Calculated properties

[a mean-field microkinetic model on RPBE//rev-vdW-DF2 (worse than guessing on published processes)] thermal ALD of TiAl on Al-terminated γ-TiAl(110) from Ti(CH3)Cl3, then AlCl3, then H2, doses: 10 Pa for 2 s then 100 Pa for 10 s then 100 Pa for 10 s, with 5 s purges (remark: this model missed its lab check; growth from the precursor alone may be false; the model has no sink for the precursor's carbon, so any that stays limits growth; saturation is unsure, as dense layers rebuild the surface; no growth of TiAl, with solid TiC favoured; that may be false, as this functional puts deposition too far uphill; the precursor alone deposits more if its residues can form a compound; not yet steady): net Al atom uptake per ALD cycle at 200 °C = -0.021 atoms/nm², net Ti atom uptake per ALD cycle at 200 °C = -0.020 atoms/nm²
[a mean-field microkinetic model on r2SCAN+rVV10//rev-vdW-DF2 (worse than guessing on published processes)] thermal ALD of CuAl on Al/Cu-terminated η2-CuAl(001) (axes b < c < a) from [CuCl]3, then Al(CH3CH(CH2)CH3)3, doses: 10 Pa for 2 s then 100 Pa for 10 s, with 5 s purges (remark: this model missed its lab check; growth may be false or begin too cold, as the functionals may put it too far downhill; growth from the precursor alone may be false; saturation is unsure, as dense layers rebuild the surface; unlimited, CVD-like growth from an endless supply of gas, off the film's composition; the amount may depend on the film's assumed reach; the co-reactant alone keeps depositing its own metal): net Al atom uptake per ALD cycle at 200 °C = 1400 atoms/nm², net Cu atom uptake per ALD cycle at 200 °C = 78 atoms/nm², net Al atom uptake per ALD cycle at 300 °C = 340000 atoms/nm², net Cu atom uptake per ALD cycle at 300 °C = 80 atoms/nm², net Al atom uptake per ALD cycle at 400 °C = 5.8e+06 atoms/nm², net Cu atom uptake per ALD cycle at 400 °C = 80 atoms/nm²
[a mean-field microkinetic model on RPBE//rev-vdW-DF2 (worse than guessing on published processes)] thermal ALD of Ni2Al3 on Al-terminated Ni2Al3(10-11) from Ni(CO)4, then Al(CH3CH(CH2)CH3)3, doses: 10 Pa for 2 s then 100 Pa for 10 s, with 5 s purges (remark: this model missed its lab check; growth from the precursor alone may be false; the model has no sink for the precursor's carbon, so any that stays limits growth; no growth of Ni2Al3, with solid C favoured; that may be false, as this functional puts deposition too far uphill): net Al atom uptake per ALD cycle at 100 °C = 0.00 atoms/nm², net Ni atom uptake per ALD cycle at 100 °C = 0.00 atoms/nm²
[a mean-field microkinetic model on RPBE//rev-vdW-DF2 (worse than guessing on published processes)] thermal NiAl ALD on the Al/Ni-terminated (110) face of NiAl with NiCl2 in the first half-cycle and Al(CH3CH(CH2)CH3)3 in the second, doses: 10 Pa for 2 s then 100 Pa for 10 s, with 5 s purges (remark: this model missed its lab check; growth may be false or begin too cold, as the functionals may put it too far downhill; growth from the precursor alone may be false; no growth of NiAl; not yet steady): net Al atom uptake per ALD cycle at 200 °C = 0.00 atoms/nm², net Ni atom uptake per ALD cycle at 200 °C = 0.00 atoms/nm²